When the gas-phase ion-pair formation e⁻ + AlMe2(OMe) → AlMe(OMe)⁺ + CH3⁻ + e⁻ is calculated with PBE0-D3(BJ)//ωB97X-D3(BJ) (remark: not checked against measurements), the 0 K thermochemical threshold energy is 9.92 eV.
We ran ωB97X-D3(BJ) on gaseous Al(iPr)2⁻ (singlet, anion of: diisopropylaluminium) and found that its zero-point energy EZP is 4.998 eV.
We ran rev-vdW-DF2//r2SCAN+rVV10 on an inhibitor layer of trichloro(propyl)silane (bound by Si(nPr)Cl3 → SiC3H7Cl* + 2 Cl*) on bare Ru(0001) slab (1.57 nm² surface unit cell) (remark: r2SCAN+rVV10 missed its lab check on layers' densities and losses; the first product reacted further) and found that its number of molecules per unit area at saturation (until sites run out or further molecules gain over 1.0 eV less than the first) is 1.9 molecules per nm².
We ran a collision-limit estimate on ωB97M(2)//PBE0-D3(BJ) on the gas-phase reaction MoEt6 → MoEt5 + Et (remark: not checked against measurements) and found that its log10 of an upper bound on the high-pressure rate constant in s⁻¹ at 200 °C is 10.1 and its log10 of an upper bound on the high-pressure rate constant in s⁻¹ at 300 °C is 12.0.
When an O atom (bonded to 1 Ga and 3 Zn; to 1 Ga and 2 Zn without the defect; 2.84 Å from the defect) at interstitial H (charge -1; as a hydroxyl; nearest metals Ga at 2.6 Å, Zn at 2.6 Å, Ga at 2.7 Å, Zn at 2.7 Å and In at 3.0 Å) in amorphous InGaZnO4 (cooled at 270 K/ps) is calculated with HSE06 on r2SCAN geometries (remark: such values missed their lab check; a learned potential made the glass; it may ionize in a larger cell; metals trap two of the electrons, and in HSE06 such forms are almost never as stable as charge +1; includes a lasting rearrangement of the glass), the C_Q(¹⁷O) is -1.83 MHz.
When the elementary step CHCHCHCHCO* + O* → CCHCHCHCO* + OH* on Co(0001) is calculated with r2SCAN+rVV10//rev-vdW-DF2 (remark: the same calculation in rev-vdW-DF2 missed its lab check), the ETS − EIS, with the reactants adsorbed separately as the initial state is 1.06 eV.
When the gas-phase reaction HfCpCl3 + cyclo[CH2SiH2CH2SiH2] → Hf(CH2SiH2CH2SiH2(cyclo[CHCHCHCHCH]))Cl3 (second reactant: a molecular model of a carbosilane ring of two Si; surface modeled: a low-k organosilicate) is calculated with transition-state theory with Eckart tunneling on r2SCAN-D4//ωB97X-D3(BJ) (remark: not checked against measurements; another of the model's groups binds in the highest saddle, which may lie too low), the log₁₀[k∞(100 °C)/(cm³ molec⁻¹ s⁻¹)] is -44.5, the log₁₀[k∞(200 °C)/(cm³ molec⁻¹ s⁻¹)] is -38.5, the log₁₀[k∞(300 °C)/(cm³ molec⁻¹ s⁻¹)] is -34.6 and the log₁₀[k∞(400 °C)/(cm³ molec⁻¹ s⁻¹)] is -31.8.
When polar o-ZrO2 with 18.8% of the cations replaced by Ce (zero pressure, one Zr26Ce6O64 SQS) is calculated with HSE06 (remark: not checked against measurements), the computed band gap Eg (counting any defect levels) is 3.93 eV.
When a C atom (bonded to 3 H and Si; one of 3 alike) of intact adsorbed SiHMe3 on bare NiAl(110) surface (coverage = 1.08/nm2) is calculated with RPBE ΔSCF on r2SCAN+rVV10 geometries (remark: its lab check passed, but had no case like this; the hole is probably overscreened in this small cell), the BE(C 1s) relative to the Fermi edge with single-line experimental calibration is 284.51 eV.
When Fe-doped m-ZrO2 (P21/c), 12.5 cat% Fe, with 3.12% compensating O vacancies (zero pressure, one Zr28Fe4O62 SQS) is calculated with r2SCAN+rVV10 (remark: not checked against measurements), the ε∞ (mean) is 5.06.
We ran r2SCAN+rVV10 on MeSO3H adsorbed on bare β-Mo2N(001) (coverage 0.69 per nm², intact) (remark: this method missed its lab check; the surface is metastable, as it has a lower form; at best metastable, as a reacted form is lower in r2SCAN+rVV10) and found that its adsorption energy, negative when adsorption is favourable is -1.48 eV.
When the complex formed by a silicon-for-hafnium substitution and the oxygen self-interstitial in monoclinic HfO2 (defect charge 0, O site with CN = 4, host d(O–Hf) = 2.14–2.25 Å) is calculated with r2SCAN (remark: such values missed their lab check), the initial-state shift in O 1s core-electron binding energy (ΔCEBE) from its perfect-crystal value, for a single atom 0.9 Å from the defect center is 2.55 eV, the O 1s BE(defective) − BE(pristine), initial state only, single atom, 4th highest value of 4 kinds of site at 2.0 Å from the defect centre is 0.11 eV, the initial-state O 1s core-level shift (CLS, binding-energy scale) from the perfect lattice for one atom in the shell 2.0 Å from the defect center, ranked 3rd of the shell's 4 site classes by decreasing value is 0.31 eV, the O 1s BE shift vs. defect-free bulk in the initial-state approximation (single atom 2.0 Å from the defect centre, 2nd highest in value of 4 environments at this distance) is 0.41 eV, the initial-state O 1s core-level binding-energy shift relative to the perfect crystal (single atom 2.0 Å from the defect center, highest value among 4 inequivalent sites at that distance) is 1.50 eV and the initial-state O 1s BE shift vs. pristine bulk (one atom at 2.5 Å from the defect center, lower-valued of 2 distinct environments there) is -0.77 eV.
We ran rev-vdW-DF2 on the band of the Si-O stretch of OH bonded to Si (mixed with the motion of the slab's own bonds; bend of OH bonded to Si; the higher in wavenumber of 2 such; one mode per cell) at the reacting site after the step H2O(g) → OH* + H* (at the two atoms of one dimer (bare Si and bare Si)) on pristine Si(001)(2×1) (2.4 nm² supercell) (remark: the product may have lower forms) and found that its bond length averaged over the stretching bonds is 1.675 Å.
When triclinic MoCl5 [P-1] is calculated with r2SCAN+rVV10//rev-vdW-DF2 (remark: not checked against measurements; has imaginary modes; open d shells are described poorly without a U), the Gibbs free energy of formation at 200 °C from solid Mo and Cl2 gas at 1 bar (harmonic approximation) is -0.782 eV atom⁻¹, the Gibbs free energy of formation at 300 °C from solid Mo and Cl2 gas at 1 bar (harmonic approximation) is -0.720 eV atom⁻¹ and the Gibbs free energy of formation at 400 °C from solid Mo and Cl2 gas at 1 bar (harmonic approximation) is -0.660 eV atom⁻¹.
We ran HSE06 on a Ge dangling bond (backed by two Si and one Ge) with added H near the interface of SiO2 on relaxed Si0.5Ge0.5(001) (depth in Si0.5Ge0.5 = 0.5 Å, relative to interface 2) (remark: one site in one model; shallow levels aren't counted; a lower structure may be missing) and found that its thermodynamically stable charge state for all Fermi levels in the Si0.5Ge0.5 gap is 0.00 e.
We ran ωB97M-V//ωB97X-D3(BJ) on the gas-phase dissociative ionization e⁻ + SnMe3(NMe2) → SnMe2(NMe2) + CH3⁺ + 2 e⁻ (remark: not checked against measurements) and found that its 0 K thermochemical threshold energy is 12.57 eV.